First-principles data

- gaseous Rh(CNMe)⁺, triplet, cation of: (methyl isocyanide)rhodium: ωB97X-D3(BJ) ZPVE 1.298 eV, lowest harmonic vibrational wavenumber 146 cm^-1, ω_max (harmonic) 3197 cm^-1
- gaseous SiH3SiH⁺, doublet, cation of: silylsilylene: ωB97X-D3(BJ) ZPVE 0.845 eV, lowest harmonic vibrational wavenumber 96 cm^-1, ω_max (harmonic) 2339 cm^-1
- gaseous SnF2(NH2)⁻, singlet, anion of: amidodifluorotin: ωB97X-D3(BJ) ZPVE 0.746 eV, lowest harmonic vibrational wavenumber 72 cm^-1, ω_max (harmonic) 3578 cm^-1
- gaseous RuEt(CO), name: carbonyl(ethyl)ruthenium: ωB97X-D3(BJ) ZPVE 1.978 eV
- gaseous AsCl2(NHtBu)⁻, doublet, anion of: (tert-butylamino)dichloroarsine: ωB97X-D3(BJ) ZPVE 3.829 eV
- gaseous AlMe(vinyl)⁻, singlet, anion of: methyl(vinyl)aluminium: ωB97X-D3(BJ) ZPVE 2.036 eV
- gaseous C3F6⁻, doublet, anion of: hexafluoropropene: ωB97X-D3(BJ) ZPVE 0.838 eV
- gaseous Ir(allyl)(CO)2, name: (allyl)dicarbonyliridium: ωB97X-D3(BJ) ZPVE 2.406 eV
- gaseous Ge(CH2SiMe3)Cl3⁺, doublet, cation of: trichloro(trimethylsilylmethyl)germane: ωB97X-D3(BJ) ZPVE 3.837 eV
- gaseous LuI, name: lutetium monoiodide: ωB97X-D3(BJ) ZPVE 0.013 eV, ω_harm 202 cm^-1
- gaseous GeCl2(NCMe)⁺, doublet, cation of: (acetonitrile)dichlorogermanium: ωB97X-D3(BJ) ZPVE 1.365 eV
- gaseous CrO2(OH)⁻, triplet, anion of: hydroxodioxochromium: ωB97X-D3(BJ) ZPVE 0.498 eV, lowest harmonic vibrational wavenumber 154 cm^-1, ω_max (harmonic) 3906 cm^-1
- gaseous ZnCl2(OH2), name: aquadichlorozinc: ωB97X-D3(BJ) ZPVE 0.734 eV, lowest harmonic vibrational wavenumber 71 cm^-1, ω_max (harmonic) 3929 cm^-1
- gaseous TeMe(NCO)⁺, doublet, cation of: (isocyanato)(methyl)tellurium: ωB97X-D3(BJ) ZPVE 1.366 eV, lowest harmonic vibrational wavenumber 80 cm^-1, ω_max (harmonic) 3196 cm^-1
- gaseous Si(OH)4, name: tetrahydroxysilane: ωB97X-D3(BJ) ZPVE 1.586 eV
- gaseous Si(SH)3⁺, singlet, cation of: tris(sulfanyl)silicon: ωB97X-D3(BJ) ZPVE 0.845 eV, lowest harmonic vibrational wavenumber 134 cm^-1, ω_max (harmonic) 2715 cm^-1
- gaseous GaMe2(SMe)⁻, doublet, anion of: (methanethiolato)dimethylgallium: ωB97X-D3(BJ) ZPVE 2.968 eV
- gaseous PBr2⁺, singlet, cation of: phosphorus dibromide: ωB97X-D3(BJ) ZPVE 0.074 eV
- gaseous AlBr3(NHMe2)⁺, doublet, cation of: tribromo(dimethylamine)aluminium: ωB97X-D3(BJ) ZPVE 2.736 eV
- gaseous ZnEt(SMe)⁻, doublet, anion of: ethyl(methanethiolato)zinc: ωB97X-D3(BJ) ZPVE 2.777 eV
- gaseous IrH(PF3)4⁻, doublet, anion of: hydridotetrakis(trifluorophosphine)iridium: ωB97X-D3(BJ) ZPVE 1.323 eV
- gaseous Te(SiMe3)⁻, singlet, anion of: (trimethylsilyl)tellurium: ωB97X-D3(BJ) ZPVE 3.035 eV
- gaseous InH2(NMe2)⁻, doublet, anion of: (dimethylamido)dihydridoindium: ωB97X-D3(BJ) ZPVE 2.474 eV
- gaseous SiCl2BrI⁻, doublet, anion of: bromodichloroiodosilane: ωB97X-D3(BJ) ZPVE 0.127 eV, lowest harmonic vibrational wavenumber 63 cm^-1, ω_max (harmonic) 501 cm^-1